With r²SCAN+U+rVV10, we obtain for tetragonal Cs2I4Ni (space group No. 123) a splitting between the top valence band and the next same-spin band of 0.09 eV.

With r²SCAN, we obtain for monoclinic CaCuO4Pt (space group No. 15) a splitting between the top valence band and the next same-spin band of 0.06 eV.